{"formula": "[MoO2(HPO4)(H2PO4)(OH)(H2O)]²⁻(aq)", "case": "distorted octahedral, singlet, ligand bound by 2 phosphoryl O, protonated at phosphoryl O ×3; ligand, in any protonation state: phosphate", "xc": "ωB97M-V/SMD//B3LYP-D4 with no outer waters", "lowest Wiberg bond order from Mo to the ligand's phosphoryl O": 0.22, "highest Wiberg bond order from Mo to the ligand's phosphoryl O": 0.63, "Mo–O(oxo) WBI": 1.74, "Wiberg index for the molybdenum–hydroxide bond": 0.65, "Wiberg bond index for Mo–O(aqua)": 0.21}